Simulation summary

DFT-HSE06 run on CuGaOS (#166), with the lattice vectors of ScCuOS finished: calculated band gap E_g = 0.00 eV
DFT-r2SCAN run on Tl4IrO4 (C2/m) finished: density = 9.265 g cm⁻³, average distance from each atom to its closest neighbor = 2.148 Å, unit cell dimension a = 10.92 Å, b-axis length = 5.799 Å, unit-cell edge length c = 7.889 Å, cell angle beta (conventional cell) = 129.6 °
DFT-HSE06 run on SnV2 (#139) finished: heat of formation = -0.15 eV atom⁻¹
DFT-r2SCAN run on AlTe (#225) finished: mean atomic volume = 24.9 A^3/atom
DFT (LDA) run on InAgSe2 (#31) finished: near-Fermi-level density of states (DOS, window half-width ≈ 0.4 eV) = 0.105 states/eV per atom
DFT-r2SCAN run on CuZn2Al (Pmm2) finished: mean atomic volume = 13.6 A^3/atom
PET-MAD-S 1.6+D3(BJ) (machine-learned potential) run on Bi2STeCl2 (P3m1) finished: stiffness matrix element C44 = 10.28 GPa, Poisson's ratio ν_H in the Hill approximation = 0.275
HSE06+D3 run on ZnAsS3 (#12), +0.5% (001) biaxial strain finished: calculated minimum direct band gap = 2.908 eV, energy difference ΔE with respect to the unstrained lattice = 0.328 meV atom⁻¹, mean in-plane stress σ_∥ (positive = tensile) = 0.702 GPa
DFT-HSE06 run on AlZn2CaSi (#44) finished: mean atomic volume = 18.7 A^3/atom
DFT-HSE06 run on Ba3Si5 (#189) (remark: without LO-TO splitting) finished: highest Γ-point phonon frequency = 440 cm⁻¹
MS-B86bl run on CdPbMgO2ICl (#8) finished: mean atomic volume = 24.8 A^3/atom
DFT-r2SCAN run on SrCa2P2 (P-3m1) finished: mean atomic volume = 28.7 A^3/atom